Calculated properties

r2SCAN+rVV10 predicts that indium oxide (110) (bixbyite type) with a molybdenum(110) overlayer has an equilibrium interface separation deq of 1.23 Å.
r2SCAN+rVV10 gives ilmenite-structured magnesium titanate (0001) with a rhodium(111) overlayer an equilibrium interface separation deq of 2.22 Å.
r2SCAN+rVV10 predicts that Pd(111) on SnO2(101) (rutile structure) has an equilibrium interface separation deq of 1.85 Å.
r2SCAN+rVV10 gives rock salt-structured magnesium oxide (110) with an antimony(0001) overlayer an equilibrium interface separation deq of 2.59 Å.
r2SCAN+rVV10 predicts that rock salt-structured calcium oxide (001) with a barium(110) overlayer has an equilibrium interface separation deq of 3.03 Å.
r2SCAN+rVV10 gives Ni(001) on LiGaO2(010) (β-NaFeO2 structure) an equilibrium interface separation deq of 1.69 Å.
r2SCAN+rVV10 predicts that TiO2-terminated cubic perovskite-structured strontium titanate (001) with a palladium(001) overlayer has an equilibrium interface separation deq of 2.15 Å.
r2SCAN+rVV10 gives Nb(110) on Sr2TiO4(001) (K2NiF4 structure) an equilibrium interface separation deq of 2.39 Å.
r2SCAN+rVV10 gives zircon-structured yttrium orthovanadate (100) with a rhenium(0001) overlayer an equilibrium interface separation deq of 1.91 Å.
r2SCAN+rVV10 predicts that fluorite-structured barium fluoride (110) with a platinum(111) overlayer has an equilibrium interface separation deq of 2.22 Å.
r2SCAN+rVV10 gives hafnium oxide (210) (polar orthorhombic hafnia type) with a titanium nitride (001) overlayer an equilibrium interface separation deq of 1.97 Å.
r2SCAN+rVV10 predicts that hafnium oxide (210) (polar orthorhombic hafnia type) with a platinum(001) overlayer has an equilibrium interface separation deq of 1.97 Å.
r2SCAN+rVV10 gives Cu3Au(111) on Na2O(111) (antifluorite structure) an equilibrium interface separation deq of 2.87 Å.
r2SCAN+rVV10 gives wurtzite-structured beryllium oxide (11−20) with a titanium nitride (001) overlayer an equilibrium interface separation deq of 2.75 Å.
r2SCAN+rVV10 gives Cu(111) on MgGa2O4(001) (spinel structure) an equilibrium interface separation deq of 2.36 Å.
r2SCAN+rVV10 predicts that NiAl(110) on ZrO2(111) (baddeleyite structure) has an equilibrium interface separation deq of 1.67 Å.
r2SCAN+rVV10 predicts that Hf-terminated orthorhombic perovskite-structured strontium hafnate (010) with a rhodium(111) overlayer has an equilibrium interface separation deq of 2.05 Å.
r2SCAN+rVV10 predicts that zircon-structured yttrium orthovanadate (100) with an antimony(0001) overlayer has an equilibrium interface separation deq of 2.50 Å.
r2SCAN+rVV10 predicts that Zn(0001) on SrF2(111) (fluorite structure) has an equilibrium interface separation deq of 2.63 Å.
r2SCAN+rVV10 predicts that Au(001) on Al2O3(0001) (corundum structure) has an equilibrium interface separation deq of 2.26 Å.
r2SCAN+rVV10 gives fluorite-structured strontium fluoride (111) with a gold(111) overlayer an equilibrium interface separation deq of 2.66 Å.
r2SCAN+rVV10 predicts that Ni(001) on CaWO4(001) (scheelite structure) has an equilibrium interface separation deq of 1.64 Å.
r2SCAN+rVV10 gives Ag(001) on LiCl(001) (rock salt structure) an equilibrium interface separation deq of 3.08 Å.
r2SCAN+rVV10 gives X2 oxyorthosilicate-structured yttrium orthosilicate (001) with an indium(101) overlayer an equilibrium interface separation deq of 2.35 Å.
r2SCAN+rVV10 predicts that Bi(0001) on LaScO3(100) (orthorhombic perovskite structure) has an equilibrium interface separation deq of 2.59 Å.
r2SCAN+rVV10 predicts that V(110) on HfO2(001) (baddeleyite structure) has an equilibrium interface separation deq of 1.30 Å.
r2SCAN+rVV10 gives rock salt-structured potassium bromide (001) with a platinum(111) overlayer an equilibrium interface separation deq of 2.84 Å.
r2SCAN+rVV10 predicts that BaO-terminated cubic perovskite-structured barium titanate (001) with an iridium(111) overlayer has an equilibrium interface separation deq of 3.37 Å.
r2SCAN+rVV10 gives Ag(111) on LiF(110) (rock salt structure) an equilibrium interface separation deq of 2.65 Å.
r2SCAN+rVV10 gives orthorhombic perovskite-structured strontium hafnate (001) with a lead(001) overlayer an equilibrium interface separation deq of 2.44 Å.
r2SCAN+rVV10 gives CuZn(110) on Ca-ended CaZrO3(010) (orthorhombic perovskite structure) an equilibrium interface separation deq of 2.58 Å.
r2SCAN+rVV10 predicts that spinel-structured magnesium aluminate (001) with a gold(111) overlayer has an equilibrium interface separation deq of 2.64 Å.